aqueous-phase oxidation of the Ge-Ge bond of Ge(GeH₃)₂(OH)-GeH₃ (Ge cluster model) by H₂O₂ + NH₃, 3 further explicit H2O molecules, [etchant] 1 M, preassociated, alternative path, one-step oxidation pathway by ωB97M-V/C-PCM//B3LYP-D4 (remark: this method missed its lab check; ωB97M-V's barriers for Ge and SiGe are far above those from measured etch rates) => Gibbs energy of activation at 25 °C taken as the largest increase from the reactants or any preceding minimum 110.9 kJ/mol
aqueous oxidation of the Si-Si bond of SiH2-SiH2 in the ring SiH2(SiH2)4 (a cluster model of amorphous silicon) by peracetic acid, microsolvated by 3 additional waters, etchant at 1 mol L⁻¹, alternative to the lowest-energy path found, oxidation in a single step by ωB97M-V/C-PCM//B3LYP-D4 (remark: this method missed its lab check) => Gibbs energy of activation at 25 °C taken as the largest increase from the reactants or any preceding minimum 124.6 kJ/mol